Simulation summary

Compound  Case  Functional  Remark  Result
amorphous Al2O3 with 7.2 F per nm²  ligand transfer F* + HCOOH → HCOO* + HF, which hands HCOO to a top Al atom (originally bonded to 2 O and 2 F), 1.11 nm² cell  r2SCAN+rVV10  not checked against measurements; one patch of a glass that a learned potential made; the surface is metastable, as it has a lower form  energy of the lowest-energy bound state located relative to the separated reactants -1.26 eV
MgF$_{2}$(110) surface  ligand transfer F* + AlCl2(CH3) → Cl* + AlFCl(CH3), which hands Cl to a top Mg atom (originally bonded to 5 F), 1.58 nm^2 surface supercell  r2SCAN+rVV10  not checked against measurements  energy of the lowest-energy bound state located relative to the separated reactants -2.48 eV
fluorine-terminated m-HfO$_{2}$($\bar{1}$11) with a F surface density of 18.3 nm⁻²  ligand transfer F* + TiCl4 → Cl* + TiFCl3, which hands Cl to a top Hf atom (originally bonded to 5 F and 3 O), 1.31 nm^2 surface supercell  r2SCAN+rVV10  not checked against measurements; the starting site has a lower form; the surface is metastable, as it has a lower form  energy of the lowest-energy bound state located relative to the separated reactants -1.16 eV
HfOF$_{2}$ (amorphous)  ligand transfer F* + Sn(acac)2 → acac* + SnF(acac), which hands acac to a top Hf atom (originally bonded to 6 F), 1.39 nm^2 surface supercell  RPBE//r2SCAN+rVV10  not checked against measurements; one site of one small amorphous model  energy of the lowest-energy bound state located relative to the separated reactants -0.92 eV; ΔE from the most strongly bound state found to the isolated products 0.45 eV
fluorine-terminated m-ZrO$_{2}$($\bar{1}$11) with a F surface density of 18.0 nm⁻²  ligand transfer F* + AlCl(CH3)2 → Cl* + AlF(CH3)2, which hands Cl to a top Zr atom (originally bonded to 5 F and 3 O; already with 2 Cl in place of as many F), 1.33 nm^2 surface supercell  HSE06-D3(BJ)//r2SCAN+rVV10  not checked against measurements; the starting surface has a lower form; the surface is metastable, as it has a lower form  energy of the lowest-energy bound state located relative to the separated reactants -1.88 eV
ZnF$_{2}$(110) surface  ligand transfer F* + SiBr4 → Br* + SiFBr3, which hands Br to a top Zn atom (originally bonded to 5 F), 1.65 nm^2 surface supercell  HSE06-D3(BJ)//r2SCAN+rVV10  not checked against measurements  energy of the lowest-energy bound state located relative to the separated reactants -1.77 eV; ΔE from the most strongly bound state found to the isolated products 0.86 eV
β-ZrF$_{4}$ (100) facet  ligand transfer F* + Ga(NMe2)3 → NMe2* + GaF(NMe2)2, which hands NMe2 to a top Zr atom (originally bonded to 6 F), 1.54 nm^2 surface supercell  RPBE//r2SCAN+rVV10  not checked against measurements  energy of the lowest-energy bound state located relative to the separated reactants 0.09 eV; ΔE from the most strongly bound state found to the isolated products 0.13 eV